formula, symmetry, case, functional, remark, result
L12 CrNi₃, -, -, r2SCAN, -, softest optical mode frequency at q = 0 (negative if unstable) 220.3 1/cm
Sc₂InY₂N₅, I4mm, -, PBEsol, -, formation enthalpy -1.46 eV/atom
BaCa₃Zn₄Ge₄, C2/m, -1.6% uniaxial strain along [001], HSE06, -, calculated energy gap 0.00 eV
Nb₂Fe, P3̄m1, on the lattice of Nb2Ru, vdW-DF-cx+SOC, -, total magnetic moment per atom 0.25 μB/atom
Ir₃Mg, Cmmm, on the lattice of Ir3Zn, r2SCAN, -, "N(E) within ~0.2 eV of E_F 0.693 states/eV per atom; average electron speed at the Fermi level 5.468 10⁵ m/s; Drude ħω_p (rms average over x, y and z) 7.298 eV; orientationally averaged ρλ figure of merit 6.617 10⁻¹⁶ Ω m²"
CdHgSTe, Pm, -, r2SCAN, -, formation enthalpy -0.42 eV/atom
PbSi₂CGe₂, P3m1, -, PBEsol+D3(BJ), -, N(E) within ~0.2 eV of E_F 0.057 states/eV per atom
Sc₃AlN₄, C2/m, +1.5% biaxial strain in the (001) plane, PBEsol, -, E_strained − E_unstrained 6.382 meV/atom; mean in-plane stress σ_∥ (positive = tensile) 6.551 GPa
Mg2ScPd2, C2/m, -, PET-OMAD-S (machine-learned potential), -, bulk modulus 88 GPa
PtRuAl₂, Fm3̄m, -, vdW-DF2, -, formation enthalpy -0.84 eV/atom
Cd4MgSe4Te, Imm2, -, mBEEF, doubtful, hole effective mass m_h* harmonically averaged over directions 0.372 mₑ
WH, P6₃/mmc, -3% biaxial strain in the (0001) plane, HISS+SOC, -, volume 8.3 Å^3/atom